Crystal & Symmetry & Theory & Work function [eV] \\
\hline
N$_{7}$Zr$_{8}$(111) surface & C2/m, no. 12 & r2SCAN meta-GGA & 3.17 \\
BiCo$_{2}$O$_{6}$(11-22) surface & P-31m, no. 162 & r2SCAN+rVV10 & 6.17 \\